At the r²SCAN+rVV10 level, the ligand transfer F* + CCl4 → Cl* + CFCl3, which hands Cl to a top Al atom (originally bonded to 6 F) on alpha-AlF3 (01-12), 6-fold coordinated site (1.92 nm² slab cell) (remark: the saddle may be that of another motion) shows a Cl-Al separation at the saddle point (bond formed in the reaction) of 2.75 Å, a C-F separation at the saddle point (bond formed in the reaction) of 3.07 Å, an interatomic C-Cl distance in the activated complex (bond cleaved by the reaction) of 1.86 Å, an interatomic F-Al distance in the activated complex (bond cleaved by the reaction) of 2.25 Å and a lower limit of the imaginary vibrational frequency at the transition state of 123 1/cm.